First-principles data

Compound, Symmetry, Method, Result
HfNiPdPt, Pmmm, r2SCAN, mean Bader charge (Hf) 1.85 e; mean Bader charge (Ni) -0.18 e; mean Bader charge (Pd) -0.59 e; mean Bader charge (Pt) -1.09 e
HgAl2O4, I-4, r2SCAN, mean Bader charge (Hg) 1.06 e; mean Bader charge (Al) 2.56 e; mean Bader charge (O) -1.55 e
Sr2MgCu2, "P4/mbm, #127", r2SCAN, mean Bader charge (Sr) 1.24 e; mean Bader charge (Mg) 0.23 e; mean Bader charge (Cu) -1.36 e
NbZn5, Cmmm, r2SCAN, mean Bader charge (Nb) 0.77 e; mean Bader charge (Zn) -0.15 e
RaMn2O3, "Immm, #71", r²SCAN+U, mean Bader charge (Ra) 1.54 e; mean Bader charge (Mn) 1.43 e; mean Bader charge (O) -1.47 e
C18H21N, "P-1, #2", r²SCAN+rVV10, mean Bader charge (C) 0.05 e; mean Bader charge (H) 0.02 e; mean Bader charge (N) -1.31 e
Ba2PuO2(AsO4)2, "C2/m, #12", r²SCAN+U, mean Bader charge (Ba) 1.70 e; mean Bader charge (Pu) 2.76 e; mean Bader charge (As) 2.78 e; mean Bader charge (O) -1.17 e
chiolite-type Na5Fe3F14, "P4/mnc, #128", r²SCAN+U, mean Bader charge (Na) 0.92 e; mean Bader charge (Fe) 2.14 e; mean Bader charge (F) -0.79 e
NaLa2RhO6, P21/c, r2SCAN, mean Bader charge (Na) 0.86 e; mean Bader charge (La) 2.17 e; mean Bader charge (Rh) 1.79 e; mean Bader charge (O) -1.16 e
Ti5Ni4Zn, "P4/mmm, #123", r2SCAN, mean Bader charge (Ti) 1.25 e; mean Bader charge (Ni) -1.30 e; mean Bader charge (Zn) -1.03 e
KNi3(PO4)(P2O7), "P2_1/c, #14", r²SCAN+U, mean Bader charge (K) 0.89 e; mean Bader charge (Ni) 1.41 e; mean Bader charge (P) 3.85 e; mean Bader charge (O) -1.52 e
InSe, C2/m, r²SCAN+rVV10, mean Bader charge (In) 0.83 e; mean Bader charge (Se) -0.83 e